Calculated properties

Y2TeS [R3m]; HSE03; mean density of states in a window of roughly ±0.2 eV centred on EF: 0.153 states/eV per atom; average band velocity magnitude at EF: 3.605 10⁵ m/s; modulus of rigidity (Hill average): 49.95 GPa; Hill Young's modulus EH: 124.0 GPa; total-energy difference E − E_P63/mmc: 10.55 meV atom⁻¹; Poisson's ratio (Voigt–Reuss–Hill average): 0.241